Simulation summary

r²SCAN-D4/SMD//B3LYP-D4 gives the aqueous oxidation of the Si-H bond of SiH-H on an edge of a ten-atom cage cut from silicon and capped with H, as on a (100) face (a cluster model of silicon) by ClO⁻ (stepwise oxidative pathway, 1 M etchant, 3 added explicit waters) (remark: this method missed its lab check; only the oxidant's O transfer was searched, and its Cl transfer may be much faster) a Gibbs energy of activation at 25 °C taken as the largest increase from the reactants or any preceding minimum of 45.0 kJ/mol and a decadic logarithm of the Eyring–Polanyi rate per bond in s⁻¹ at 25 °C with etchant at 1 mol dm⁻³ of 4.9. rev-vdW-DF2//r²SCAN+rVV10 gives the etch step (*Ge)SiI3 + HCl(g) → *GeH + SiI3Cl(g) (HCl breaking the last Si-Ge back bond) on H-terminated Ge(111) (one H per surface Ge atom) (computational cell spanning 1.25 nm² in the surface plane) (remark: r2SCAN+rVV10 missed its lab check on barriers) a ΔE‡ relative to the adsorbed reactants of 1.83 eV, a transition-state energy relative to the separated reactants of 1.59 eV, a ΔE‡_rev (adsorbed products → TS) of 2.03 eV and an effective activation energy Ea,eff (largest rise from any state to any subsequent state, desorption included) of 1.83 eV. r2SCAN predicts that an O atom (bonded to 1 In and 2 Ga; 2.85 Å from the defect) at an O vacancy (charge +2; the missing O was bonded to 1 In, 1 Ga and 1 Zn; nearest metals Zn at 2.2 Å, In at 2.4 Å, Ga at 2.7 Å, Ga at 3.2 Å and Ga at 3.8 Å) in amorphous In-Ga-Zn-O (In:Ga:Zn = 1:4:1) (remark: not checked against measurements; a learned potential made the glass; without the cell's charged background, about 0.2 eV higher per unit of positive charge; with the core hole its sign may differ) has an initial-state chemical shift of the O 1s binding energy from its mean in the defect-free film of 0.61 eV and an initial-state chemical shift of the O 1s XPS binding energy from the same atom's defect-free value of 0.42 eV. r²SCAN+rVV10 predicts that a shorted capacitor of polar (Pca21) Hf0.5Zr0.5O2 (001) between Ti-ended TiN(111) electrodes (8 cation planes thick, ordered alloy, rock-salt TiN strained to fit the film, abrupt single-domain model, polarization counted from cubic fluorite, with 1/2 O removed and 1/2 N added for each outermost cation at its top interface, polarized away from the top interface, at the interface that the polarization points away from) (remark: not checked against measurements; the film became distorted at an interface) has a number of contacts per unit area between film N and electrode Ti atoms of 11.4 per nm², a shortest N(film)–Ti(electrode) distance of 2.02 Å, an average length of interfacial contacts between N atoms of the film and Ti atoms of the electrode of 2.11 Å, a number of contacts per unit area between film O and electrode Ti atoms of 11.4 per nm², a shortest O(film)–Ti(electrode) distance of 2.06 Å and an average length of interfacial contacts between O atoms of the film and Ti atoms of the electrode of 2.13 Å.